r2SCAN meta-GGA gives CrNi2Pd (space group P4/mmm) an average spin moment per Cr atom including induced moments of 5.89 μB.
r2SCAN meta-GGA gives cubic Ba2LaOsO6 (space group Fm-3m) an average spin moment per Os atom including induced moments of 2.86 μB.
r2SCAN+U predicts that ZrMoO4 (space group I41/amd) has an average spin moment per Mo atom including induced moments of 2 μB.
r2SCAN meta-GGA predicts that monoclinic CsRbRuO4 (space group P21/m) has an average spin moment per Ru atom including induced moments of 2 μB.
r2SCAN+U+rVV10 predicts that trigonal Cs2CaMnBr6 (space group P-3m1) has an average spin moment per Mn atom including induced moments of 5 μB.
r2SCAN meta-GGA gives monoclinic CrNb2O6 (space group C2/c) an average spin moment per Cr atom including induced moments of 3.95 μB.
r2SCAN+U predicts that Er2Co(SO4)2(TeO3)2 (space group P-1) has an average spin moment per Co atom including induced moments of 3 μB.
r2SCAN meta-GGA predicts that TiFePtZn (space group F-43m) has an average spin moment per Fe atom including induced moments of 1.88 μB.
r2SCAN+U predicts that cubic Ba2NiRhO6 (space group Fm-3m) has an average spin moment per Ni atom including induced moments of 2 μB and an average spin moment per Rh atom including induced moments of 3 μB.
r2SCAN+U predicts that cubic SrNi3Ti4O12 (space group Im-3) has an average spin moment per Ni atom including induced moments of 2 μB.
r2SCAN meta-GGA gives trigonal AgCoMnCl6 (space group P-31c) an average spin moment per Co atom including induced moments of 2.99 μB and an average spin moment per Mn atom including induced moments of 4.02 μB.
r2SCAN+rVV10 gives monoclinic CsAgRuCl6 (space group C2) an average spin moment per Ru atom including induced moments of 2 μB.
r2SCAN+U predicts that RbCrMo2O8 (space group P-3m1) has an average spin moment per Cr atom including induced moments of 3 μB.
r2SCAN meta-GGA gives orthorhombic MgCr2Al10 (space group Cmcm) an average spin moment per Cr atom including induced moments of 2.55 μB.
r2SCAN+U predicts that trigonal EuZn2Sb2 (space group P-3m1) has an average spin moment per Eu atom including induced moments of 6.98 μB.
r2SCAN meta-GGA gives Li4CuTaO6 (space group C2) an average spin moment per Cu atom including induced moments of 2 μB.
r2SCAN meta-GGA gives tetragonal BaLa2Cr2O7 (space group I4/mmm) an average spin moment per Cr atom including induced moments of 2.92 μB.
r2SCAN meta-GGA gives trigonal CsRu(PO4)2 (space group P-3) an average spin moment per Ru atom including induced moments of 3 μB.
r2SCAN+U+rVV10 predicts that K4MnBr6 (space group R-3c) has an average spin moment per Mn atom including induced moments of 5 μB.
r2SCAN meta-GGA gives monoclinic IrV2S4 (space group C2/m) an average spin moment per V atom including induced moments of 2.09 μB.
r2SCAN meta-GGA gives orthorhombic Mg14CoFeO16 (space group Pmmm) an average spin moment per Co atom including induced moments of 2.9 μB and an average spin moment per Fe atom including induced moments of 3.89 μB.
r2SCAN meta-GGA gives orthorhombic CuNi3O4 (space group Cmmm) an average spin moment per Cu atom including induced moments of 0.75 μB.
r2SCAN+U predicts that triclinic Mg10FeO11 (space group P-1) has an average spin moment per Fe atom including induced moments of 4 μB.
r2SCAN meta-GGA predicts that orthorhombic TiNbZn (space group Fmm2) has an average spin moment per Ti atom including induced moments of 0.63 μB.
r2SCAN+U gives orthorhombic VO2 (space group Pca21) an average spin moment per V atom including induced moments of 1 μB.
r2SCAN meta-GGA predicts that YTiAu4 (space group P4/mmm) has an average spin moment per Ti atom including induced moments of 0.73 μB.
r2SCAN+U+rVV10 gives monoclinic Ca5MnBr12 (space group C2/m) an average spin moment per Mn atom including induced moments of 5 μB.
r2SCAN+rVV10 predicts that triclinic C14H18Cu2N2O14 (space group P-1) has an average spin moment per Cu atom including induced moments of 1 μB.
r2SCAN meta-GGA predicts that orthorhombic FeOTe (space group Pmma) has an average spin moment per Fe atom including induced moments of 4.18 μB.
r2SCAN+U gives Ba2LaFeO6 (space group Fm-3m) an average spin moment per Fe atom including induced moments of 3 μB.
r2SCAN meta-GGA gives cubic Sr4MgFe3O12 (space group Im-3m) an average spin moment per Fe atom including induced moments of 3.48 μB.
r2SCAN meta-GGA predicts that monoclinic CaAc2TcO6 (space group P21/c) has an average spin moment per Tc atom including induced moments of 3 μB.